Computed values

formula & space group & system & method & remark & result \\
\hline
GaIn₇Se₄Te₄ & No. 6 & uniaxially strained by +2% along [100] & r²SCAN+D3(BJ) & - & strain energy E_s 2.069 meV atom⁻¹; uniaxial stress (tension positive) 1.051 GPa \\
wurtzite indium mononitride & - & uniaxially strained by +1.6% along [0001] & WC & - & strain energy E_s 1.906 meV atom⁻¹; uniaxial stress (tension positive) 2.485 GPa \\
HfTiV2O8 & Pm & +2.4% biaxial strain in the (010) plane & PBE+U & doubtful: it includes the strain energy of another functional's geometry & strain energy E_s -1.495 meV atom⁻¹ \\
AlN₃P₂ & No. 12 & under biaxial strain of -1% in the (001) plane & rev-vdW-DF2 & - & strain energy E_s 0.663 meV atom⁻¹; average in-plane normal stress (+ tensile, − compressive) -0.251 GPa \\
MoSe₃TeW & No. 156 & -3.6% (0001) biaxial strain, out-of-plane dimension fixed & PET-OMAD-S+D3(BJ) (machine-learned potential) & - & strain energy E_s 40.81 meV atom⁻¹; average in-plane normal stress (+ tensile, − compressive) -9.861 GPa \\
MoO₆W & No. 38 & under biaxial strain of +1% in the (001) plane & CHGNet 0.3.0 (machine-learned potential) & - & strain energy E_s 2.229 meV atom⁻¹; average in-plane normal stress (+ tensile, − compressive) 2.416 GPa \\
Al₄Cu₃Ti₇ & No. 99 & under biaxial strain of -1% in the (001) plane & MACE-MPA-0 (machine-learned potential) & - & strain energy E_s 1.172 meV atom⁻¹; average in-plane normal stress (+ tensile, − compressive) -1.234 GPa \\
Al₃Ga₅N₈ & No. 8 & +2% [001] uniaxial strain, lateral dimensions fixed & PET-OMat-S (machine-learned potential) & - & strain energy E_s 4.430 meV atom⁻¹; uniaxial stress (tension positive) 6.185 GPa \\
GeO₈Si₃ & No. 5 & under biaxial strain of -1% in the (100) plane & DFT (LDA) & - & strain energy E_s 0.473 meV atom⁻¹; average in-plane normal stress (+ tensile, − compressive) -0.403 GPa \\
PtVSi & P63/mmc & -0.75% biaxial strain in the (0001) plane & CHGNet 0.3.0 (machine-learned potential) & - & strain energy E_s 0.647 meV atom⁻¹; average in-plane normal stress (+ tensile, − compressive) -0.879 GPa \\
Ge₂N₄Si & No. 122 & under biaxial strain of -3.6% in the (001) plane & PET-OMat-S (machine-learned potential) & - & strain energy E_s 25.10 meV atom⁻¹; average in-plane normal stress (+ tensile, − compressive) -9.569 GPa \\
AlGa₂P₃ & No. 119 & uniaxially strained by -0.5% along [100] & MACE-MPA-0 (machine-learned potential) & - & strain energy E_s 0.189 meV atom⁻¹; uniaxial stress (tension positive) -0.580 GPa \\